Calculated properties

Crystal, Symmetry, Method, Formation energy [eV/atom], experiment
orthorhombic silver gallium oxide (AgGaO₂), #33, r²SCAN, -1.3, -
tetragonal GaSn₂Sb, #122, r2SCAN+rVV10, 0.0, -
rhombohedral Co₂Pd₃, #166, r²SCAN, 0.1, -
zinc blende indium(III) arsenide, -, r2SCAN+rVV10, -0.4, "formation enthalpy -58.6 kJ/mol, or -0.304 eV/atom (298 K)"
Nb2Se, C2/m, r²SCAN, -0.6, -
tetragonal La₅AgS₈, #82, r2SCANh, -2.3, -
hexagonal Pr₂Mn₃Cu₉Sb₇, #174, r²SCAN, -0.3, -
orthorhombic KZr₂Te₆, #71, r2SCAN+rVV10, -1.0, -